H-terminated Si(100)-(2×1) (one H per dimer atom), band of the Si-H stretch of SiH bonded to three Si (the higher in wavenumber of 2 such; one mode per cell) at the reacting site after the step Si-H* + Hf(NEt2)4 → Si-Hf(NEt2)3* + HNEt2, 1.2 nm² cell by rev-vdW-DF2 (remark: the product may have lower forms) -> harmonic frequency 2111 1/cm
a-SiO$_{2}$ terminated by OH at an areal density of 4.1 nm⁻², band of the Hf-O stretch of OH bonded to Hf (mixed with the motion of the slab's own bonds; the higher in wavenumber of 2 such; one mode per cell) at the reacting site before the step O-H* + O-Hf(OH)3* → (O)2Hf(OH)2* + H2O (earlier: HfCl4 binds at O-H and loses Cl as HCl, then H2O replaces the grafted group's Cl with OH, releasing HCl (three times)), 1.5 nm² cell by rev-vdW-DF2 (remark: such values missed their lab check in r2SCAN+rVV10; one small patch, and a learned potential made the glass; less sure, as it couples to atoms that were held) -> harmonic frequency 687 1/cm
bare Mo(110), band of the antisymmetric deformation of CH3 bonded to N (the lower in wavenumber of 2 such; 2 modes per cell) at the reacting site before the step NMe2* → MeN=CH2* + H* (earlier: NMe2 is adsorbed alone), 1.1 nm² cell by rev-vdW-DF2 (remark: such values missed their lab check in r2SCAN+rVV10) -> intensity-weighted harmonic frequency ΣI_iω_i/ΣI_i 1337 1/cm
clean Ir(111), band of the Ir-H stretch of IrH bonded to 9 Ir (2 modes per cell) at the reacting site after the step H2 → H* + H* (H2 dissociates at a bond to H), 1.0 nm² cell by PBEsol (remark: such values missed their lab check in r2SCAN+rVV10; the product may have lower forms) -> intensity-weighted harmonic frequency ΣI_iω_i/ΣI_i 2176 1/cm